Calculated properties

MACE-MPA-0+D3(BJ) (machine-learned potential) gives an isolated sheet of ordered Bi2S1.5Te1.5 (C2/m) (2-layer) a cleavage energy of 0.36 J/m².
rev-vdW-DF2 gives an isolated sheet of orthorhombic germanium monosulfide (1 ML) (remark: doubtful) a cleavage energy of 0.52 J/m².
DFT (LDA) gives an isolated sheet of hexagonal graphite (carbon) (1 ML) a cleavage energy of 0.14 J/m².
PBE+D3(BJ) predicts that a sheet of VPBr (P63mc) (1 layer) has a cleavage energy of 0.68 J/m².
MACE-MPA-0+D3(BJ) (machine-learned potential) gives an isolated sheet of indium monotelluride (R3m) (1 ML) a cleavage energy of 0.29 J/m².
r²SCAN+D3(BJ) gives an isolated sheet of stibnite antimony trisulfide (Pnma) (2-layer) a cleavage energy of 0.48 J/m².
PBE+D3(BJ) gives an isolated sheet of gallium(II) sulfide (P-6m2) (2-layer) a cleavage energy of 0.29 J/m².
DFT (LDA) predicts that a sheet of WCrO6 (P4/n) (1 layer) has a cleavage energy of 0.62 J/m².
DFT (LDA) gives a sheet of HfSTe (P3m1) (3 layers) a cleavage energy of 0.22 J/m².
MACE-MPA-0+D3(BJ) (machine-learned potential) predicts that an isolated sheet of cadmium chloride (R-3m) (3-layer) has a cleavage energy of 0.21 J/m².
optB88-vdW gives an isolated sheet of Bi4O4Cl3Br (Amm2) (1 ML) a cleavage energy of 0.46 J/m².
PET-OMat-S+D3(BJ) (machine-learned potential) predicts that an isolated sheet of Bi2MnTe4 (R-3m) (1 ML) (remark: not the ground state) has a cleavage energy of 0.41 J/m².
PBE+D3(BJ) gives a sheet of GeS2 (P42/nmc) (2 layers) a cleavage energy of 0.32 J/m².
PBE+D3(BJ) gives an isolated sheet of ordered In0.5Ga0.5Se (R3m) (2-layer) a cleavage energy of 0.33 J/m².
r²SCAN+D3(BJ) predicts that a sheet of δ-GaSe (P63mc) (4 layers) has a cleavage energy of 0.27 J/m².
r²SCAN+rVV10 gives a sheet of GeBiSbTe4 (R3m) (1 layer) a cleavage energy of 0.34 J/m².
PBE+D3(BJ) predicts that an isolated sheet of rhombohedral tungsten disulfide (5-layer) has a cleavage energy of 0.59 J/m².
PBE+D3(BJ) gives an isolated sheet of β-triniobium octabromide (1 ML) a cleavage energy of 0.35 J/m².
DFT (LDA) predicts that an isolated sheet of 1T-platinum diselenide (P-3m1) (1 ML) has a cleavage energy of 0.39 J/m².
DFT (LDA) gives an isolated sheet of 4H-tin disulfide (P63mc) (4-layer) a cleavage energy of 0.17 J/m².
r²SCAN+rVV10 gives an isolated sheet of BiSnSbTe4 (R3m) (2-layer) a cleavage energy of 0.31 J/m².
DFT (LDA) gives an isolated sheet of ordered Sn0.5Ge0.5F2 (P21) (2-layer) (remark: doubtful: it includes the strain energy of another functional's geometry) a cleavage energy of 0.38 J/m².
PBE+D3(BJ) gives an isolated sheet of SnSSe (P2/m) (1 ML) a cleavage energy of 0.34 J/m².
PBE+D3(BJ) gives a sheet of SnSTe (Pm) (1 layer) a cleavage energy of 0.37 J/m².
rev-vdW-DF2 predicts that an isolated sheet of ReMoWS6 (Cm) (1 ML) has a cleavage energy of 0.41 J/m².
PBE+D3(BJ) gives an isolated sheet of SnTiSe4 (P2/m) (2-layer) a cleavage energy of 0.43 J/m².
PET-MAD-S 1.6+D3(BJ) (machine-learned potential) predicts that an isolated sheet of HfSSe (C2/m) (1 ML) has a cleavage energy of 0.33 J/m².
PBE+D3(BJ) predicts that an isolated sheet of CuSbPCl (P3m1) (2-layer) has a cleavage energy of 0.81 J/m².
SevenNet-0+D3(BJ) (machine-learned potential) predicts that an isolated sheet of Sb2Se2Te (R3m) (1 ML) has a cleavage energy of 0.41 J/m².
vdW-DF-cx predicts that a sheet of r-BN (R3m) (4 layers) has a cleavage energy of 0.57 J/m².
r²SCAN+rVV10 predicts that a sheet of PtTe (R-3m) (4 layers) has a cleavage energy of 0.66 J/m².
r²SCAN+D3(BJ)-ATM gives a sheet of MoSSe (Pnma) (4 layers) a cleavage energy of 0.31 J/m².